First-principles data

[rev-vdW-DF2] α-cristobalite SiO2(101) with 4.9 single silanols per nm², band of the O-H stretch of OH bonded to Hf (the 3rd highest in wavenumber of 3 such; one mode per cell) at the reacting site before the step Hf-O-H* + ZrCl4 → Hf-O-ZrCl3* + HCl (earlier: HfCl4 binds at O-H and loses Cl as HCl, then H2O replaces the grafted group's Cl with OH, releasing HCl (three times)), 1.6 nm² cell: mean length of the stretching bonds = 0.973 Å
[BEEF-vdW on rev-vdW-DF2 geometries] clean W(110) single-crystal surface, ordered monolayer of the carboxylic acid C13H10O2 (R-COOH → RCOO* + ½ H2, R = biphenyl-4-yl), grafting density 4.72 molecules/nm², 2 per simulation cell (remark: not checked against measurements): reaction energy per molecule (from the uncoated surface and the gas, negative if favourable) = -2.33 eV, work function of the uncoated surface = 5.06 eV
[DD-RSH-CAM] diarsenic triselenide (space group C2/m, #12), C in an interstitial position (C_i) (remark: a lower state may be missing; this method missed its lab check): transition level above valence band (+2/-2) = 0.43 eV, transition level below conduction band (+2/-2) = 0.51 eV
[scalar-relativistic ωB97M-V] an isolated pair of neutral Cd and Pt atoms, lowest electronic state found, relative to the separate atoms (remark: not checked against measurements; lacks spin-orbit coupling, which matters here): interaction energy (1.1 Å apart) = 189.7 eV, interaction energy (1.2 Å apart) = 123.2 eV, interaction energy (1.3 Å apart) = 80.10 eV, interaction energy (1.4 Å apart) = 52.05 eV, interaction energy (1.5 Å apart) = 33.57 eV, interaction energy (1.6 Å apart) = 21.24 eV
[transition-state theory with Eckart tunneling on PW6B95-D3(BJ)//ωB97X-D3(BJ)] gas-phase reaction MoOCl4 + SiF(OH)(OSiH3)2 → MoO(OSiF(OSiH3)2)Cl3 + HCl, second reactant: a molecular model of a silanol beside a fluoride; surface modeled: silica (remark: not checked against measurements): log10 of the rate constant in cm³ molecule⁻¹ s⁻¹ (100 °C, high-pressure limit) = -18.2, log10 of the rate constant in cm³ molecule⁻¹ s⁻¹ (200 °C, high-pressure limit) = -17.9, log10 of the rate constant in cm³ molecule⁻¹ s⁻¹ (300 °C, high-pressure limit) = -17.7, log10 of the rate constant in cm³ molecule⁻¹ s⁻¹ (400 °C, high-pressure limit) = -17.5
[DD-PBE0] interstitial O in amorphous Ga2O3, at a site where it rests at charge 0 as a peroxide ion, with O bonded to Ga at 1.88 Å, Ga at 2.15 Å, and O bonded to Ga at 1.98 Å, Ga at 2.08 Å, Fermi level at the conduction band minimum, against ½O2 (remark: a learned potential made the glass; not checked against measurements, and a related check on crystals missed; a single hole may be bound too weakly; one site in one model): formation energy (charge -1) = -1.02 eV
[DFT-HSE06] monoclinic hafnium(IV) oxide, Hf-site Ni (NiHf), charge -2, spin 1, about C1 symmetry, nucleus: O with 3 Hf at 2.10 to 2.18 Å and 1 Ni at 2.29 Å, 2.29 Å from the atom with the most spin: principal ¹⁷O hyperfine value (smallest in size) = -8.75 MHz, principal ¹⁷O hyperfine value (middle in size) = -8.78 MHz, principal ¹⁷O hyperfine value (largest in size) = -16.3 MHz, core-polarization part of the isotropic ¹⁷O hyperfine coupling = 1.34 MHz
[DFT-HSE06] interstitial H near the a-Al2O3/a-InGaZn4O7 interface, z = 3.9 Å into a-Al2O3 (z = 0 at interface 1), nearest bonded atoms 1 O at q = +1 and 2 Al at q = -1 (remark: one site in one model; a metastable level; this method missed its lab check): transition level above valence band of amorphous InGaZn4O7 (0/-1) = 1.78 eV, transition level below conduction band of amorphous InGaZn4O7 (0/-1) = 0.70 eV, transition level above valence band of amorphous Al2O3 (0/-1) = 1.85 eV, transition level below conduction band of amorphous Al2O3 (0/-1) = 3.59 eV